Computed values

thortveitite-type dicalcium diarsenate, H incorporated on the O sublattice (site 1 of 3), substituted fraction x = 1/21 by DFT-r2SCAN -> net spin moment of the cell 1 μB, largest spin moment on one atom 0.085 μB
strontium aluminum niobate (Fm-3m), Na incorporated on the Nb sublattice, substituted fraction x = 1/4 by DFT (LDA) (remark: doubtful: the moment doesn't fit the electron count, so bands are partly filled on this k-mesh) -> net spin moment of the cell 2.995 μB, largest spin moment on one atom 0.259 μB
Cd2HgZnSe4 (Amm2), neutral Hg vacancy, 32-atom host supercell by DFT-r2SCAN (remark: doubtful: the moment doesn't fit the electron count, so bands are partly filled on this k-mesh) -> net spin moment of the cell 0.661 μB, largest spin moment on one atom 0.132 μB
chalcopyrite silver indium ditelluride, Mo incorporated on the Ag sublattice, 10% Mo substitution by DFT-HSE06 (remark: doubtful: the run may have ended in a false, metastable or unconverged electronic or spin state) -> net spin moment of the cell 1 μB, largest spin moment on one atom 0.029 μB
AlBNP (R3m), neutral B vacancy, 64-atom cell by rVV10 (remark: doubtful: the moment doesn't fit the electron count, so bands are partly filled on this k-mesh) -> net spin moment of the cell 0.556 μB, largest spin moment on one atom 0.059 μB
K6CuSi2O8 (P-1), S substituting for O (site 3 of 4), 6.25% S by r2SCAN+D3(BJ)-ATM -> net spin moment of the cell 2 μB, largest spin moment on one atom 0.606 μB
RbKPb2I6 (R3), Se incorporated on the I sublattice (site 1 of 2), substituted fraction x = 1/18 by DFT-HSE06 (remark: doubtful) -> net spin moment of the cell 1 μB
β-Y2Si2O7 (C2/m), W substituting for Si, 1 in 6 by MS1 -> net spin moment of the cell 2 μB, largest spin moment on one atom 1.423 μB
molybdic anhydride (Pnna), N incorporated on the O sublattice (next to 2 Mo), substituted fraction x = 1/24 by DFT (LDA) -> net spin moment of the cell 1 μB, largest spin moment on one atom 0.760 μB
La2ZnCrO6 (R-3), Sb incorporated on the Zn sublattice, substituted fraction x = 1/4 by vdW-DF-cx+U -> net spin moment of the cell 11 μB, largest spin moment on one atom 2.699 μB
AsOF (P21), neutral H interstitial, 36-atom cell by MS-PBEl -> net spin moment of the cell 1 μB, largest spin moment on one atom 0.419 μB
CaLa2RuO6 (P21/c), Sn incorporated on the Ca sublattice, substituted fraction x = 1/4 by DFT-r2SCAN -> net spin moment of the cell 6 μB, largest spin moment on one atom 1.242 μB
Bi2CN17 (P1), dopants on nearby sites by DFT (LDA) -> net spin moment of the cell 2 μB, largest spin moment on one atom 1.168 μB
Lu2Ge2O7 (C2/m), neutral Lu vacancy, 33-atom cell by DFT (LDA) -> net spin moment of the cell 3 μB, largest spin moment on one atom 0.297 μB
BaLa2RuO6 (R-3), neutral interstitial H atom, 40-atom host supercell by DFT-r2SCAN -> net spin moment of the cell 7 μB, largest spin moment on one atom 1.318 μB
cubic antiperovskite Sr3SnO, Se incorporated on the Sn sublattice, substituted fraction x = 1/8 by DFT-PBEsol (remark: doubtful: the moment doesn't fit the electron count, so bands are partly filled on this k-mesh) -> net spin moment of the cell 0.559 μB, largest spin moment on one atom 0.016 μB
InAl5Sb6 (Pm), neutral Sb vacancy (site 5 of 6), 24-atom cell by DFT-r2SCAN (remark: doubtful) -> net spin moment of the cell 0.332 μB, largest spin moment on one atom 0.029 μB
Ba2UCu2S5 (C2/m), neutral interstitial Li atom, 30-atom host supercell by TASK -> net spin moment of the cell 7 μB, largest spin moment on one atom 2.385 μB
TaMnGa2 (P4/mmm), neutral interstitial He atom, 32-atom host supercell by DFT-r2SCAN (remark: doubtful) -> net spin moment of the cell 26.27 μB
sodium manganate(VII) (P21/c), neutral Mn vacancy, 24-atom host supercell by revTPSS (remark: doubtful: the moment doesn't fit the electron count, so bands are partly filled on this k-mesh) -> net spin moment of the cell 4.388 μB, largest spin moment on one atom 0.753 μB
β-tellurium(VI) oxide, Si incorporated on the Te sublattice, substituted fraction x = 1/8 by mBJ -> net spin moment of the cell 2 μB, largest spin moment on one atom 0.334 μB
Ca2Br3Cl (Pm), Bi incorporated on the Ca sublattice (next to 5 Br and 1 Cl), substituted fraction x = 1/8 by DFT-r2SCAN -> net spin moment of the cell 0.998 μB, largest spin moment on one atom 0.443 μB
Cu4In3AlO8 (C2/m), neutral Cu vacancy (2-fold site), 32-atom host supercell by r2SCAN+D4 -> net spin moment of the cell 1 μB, largest spin moment on one atom 0.150 μB
PbCd3Se2Te2 (Cm), Sb incorporated on the Se sublattice (4-fold site), substituted fraction x = 1/8 by r2SCAN+rVV10 (remark: doubtful) -> net spin moment of the cell 0.333 μB, largest spin moment on one atom 0.071 μB
rubidium perrhenate (I41/a), W incorporated on the Re sublattice, substituted fraction x = 1/8 by DFT-r2SCAN -> net spin moment of the cell 1 μB, largest spin moment on one atom 0.222 μB
InCu3Ga4O8 (Pmm2), neutral O vacancy (site 2 of 4), 32-atom host supercell by DFT-PBEsol (remark: doubtful) -> net spin moment of the cell 0.096 μB
InAlSb2 (R3m), Ge incorporated on the Al sublattice (site 2 of 2), substituted fraction x = 1/8 by r2SCAN+rVV10 (remark: doubtful) -> net spin moment of the cell 0.333 μB, largest spin moment on one atom 0.051 μB
ScVP2O8 (C2/m), neutral vanadium interstitial, 36-atom host supercell by DFT-PBEsol -> net spin moment of the cell 11 μB, largest spin moment on one atom 2.168 μB
SrBi2O6 (P-31m), Ru incorporated on the Bi sublattice, 6.25% Ru substitution by rMS-RPBEl -> net spin moment of the cell 3.001 μB, largest spin moment on one atom 1.846 μB
MgCdZn2Te4 (Pm), As incorporated on the Te sublattice (next to 1 Cd, 2 Mg and 1 Zn), 12.5% As substitution by optPBE-vdW (remark: doubtful) -> net spin moment of the cell 0.151 μB, largest spin moment on one atom 0.026 μB
Rb2NaAlH6 (Fm-3m), Sn substituting for Al, 1 in 4 by TM (remark: doubtful: the cell isn't fully relaxed) -> net spin moment of the cell 0.482 μB, largest spin moment on one atom 0.100 μB
Ti3Pt3Ge2Si (Imm2), neutral Pt-on-Ge antisite, 36-atom host supercell by DFT-r2SCAN (remark: doubtful: the moment doesn't fit the electron count, so bands are partly filled on this k-mesh) -> net spin moment of the cell 1.557 μB, largest spin moment on one atom 0.268 μB